| Compound | Symmetry | Case | Method | Remark | Result |
|---|---|---|---|---|---|
| m-hafnium(IV) oxide | - | - | r2SCAN+rVV10 | doubtful | harmonic mean of the directional hole effective masses 2.690 m₀ |
| GeSi5N8 | R-3m | at 12 GPa | DFT-PBEsol | doubtful | harmonic mean of the directional hole effective masses 1.074 m₀ |
| rhombohedral ordered In₀.₅GaAl₀.₅O₃ | R3, no. 146 | - | SCAN | doubtful | harmonic mean of the directional hole effective masses 1.754 m₀ |
| cubic rubidium nickel trifluoride (RbNiF₃) | Pm-3m, no. 221 | - | DFT-PBE | doubtful | harmonic mean of the directional hole effective masses 6.410 m₀ |
| tetragonal CdK₂F₂I₂ | P4/mmm, no. 123 | - | r2SCAN+rVV10 | - | harmonic mean of the directional hole effective masses 0.823 m₀ |
| MgLaLuO4 | I4mm | - | DFT-PBEsol | doubtful | harmonic mean of the directional hole effective masses 1.496 m₀ |
| YSc6InN8 | C2/m | at 12 GPa | DFT-PBE | - | harmonic mean of the directional hole effective masses 0.387 m₀ |
| hexagonal Ba₂CsPCl₂ | P-6m2, no. 187 | - | RPBE | doubtful | harmonic mean of the directional hole effective masses 3.039 m₀ |
| trigonal ZrHf₂S₆ | P-3m1, no. 164 | - | optB88-vdW | - | harmonic mean of the directional hole effective masses 0.711 m₀ |
| ordered ZrPCl₀.₅Br₀.₅ | - | two-dimensional crystal, under an in-plane biaxial strain of +2% | DFT-PBEsol | - | harmonic mean of the directional hole effective masses 0.606 m₀; strain energy 2.551 meV/atom; average in-plane stress σ2D (+ tensile, − compressive) 1.269 N/m |
| tetragonal Zr₂LaKO₆ | P4/mmm, no. 123 | - | AM05 | doubtful | harmonic mean of the directional hole effective masses 1.594 m₀ |
| tetragonal ZrSnBa₂O₆ | P4/mmm, no. 123 | - | DFT-PBE | - | harmonic mean of the directional hole effective masses 1.372 m₀ |